DFT results

We ran SevenNet-l3i5 (machine-learned potential) on neutral In on the Mg site (In_Mg) in In9Mg2Sr in P4/mmm, no. 123 (24 atoms per supercell, pure elements as reference) and found that its defect formation energy is 0.23 eV.
When a substitutional Al impurity at the Ge site (Al_Ge) (site 1 of 3) in Sr4SiGe3 in Pmm2, no. 25 (1/12 substitution) is calculated with DFT (PBEsol), the substitution energy is 0.80 eV.
We ran DFT (PBEsol) on a substitutional Mg impurity at the Ag site (Mg_Ag) (4-fold site) in Al4GaAg3Ba2 in P-4m2, no. 115 (doped with 16.7% magnesium) and found that its density of states within about 0.4 eV of the Fermi level is 0.568 states/eV per atom.
When a substitutional Bi impurity at the Si site (Bi_Si) in MgCa2Li4Si2N6 in C2/m, no. 12 (1/4 substitution) is calculated with HSE06 hybrid DFT (remark: doubtful), the calculated widest gap near the Fermi level is 1.447 eV.
We ran WC on the (100) surface of VO in P4/nmm (4.2 Å film) and found that its work function is 3.37 eV.
We ran optB86b-vdW on a (001) slab of AlCuV (roughly 8 angstroms thick) and found that its density of states within about 0.2 eV of the Fermi level is 0.601 states/eV per atom.
When Ta4Ga2C in Pbam is calculated with r2SCAN meta-GGA, the volume is 15.7 Å³ per atom.
When a substitutional Ga impurity at the Zn site (Ga_Zn) in ZnCaO2 in P3_121, no. 152 (1/9 substitution) is calculated with r2SCAN+D4, the substitution energy is 0.43 eV.
When the (110) facet of MoSrF6 in I4/m, no. 87 (13.0 Å thick film) is calculated with DFT (PBEsol), the surface energy is 0.23 J/m².
When a substitutional Pt impurity at the Ni site (Pt_Ni) in Ni2PdGe4 in R-3m, no. 166 (1/8 substitution) is calculated with rev-vdW-DF2, the density of states within about 0.4 eV of the Fermi level is 0.363 states/eV per atom.
When a neutral vacant O site (Va_O) in H4FeO2Br2 in C2/m, no. 12 (36-atom supercell) is calculated with HISS, the calculated widest gap near the Fermi level is 4.955 eV, the calculated gap between filled and empty levels is 4.955 eV, the net spin moment of the cell is 16 μB and the largest spin moment on one atom is 3.580 μB.
When a neutral Sr vacancy (site 1 of 2) in Sr8AuAs5 in I-4 (28-atom cell, from the pure elements) is calculated with MACE-MPA-0 (machine-learned potential), the defect formation energy is 3.04 eV.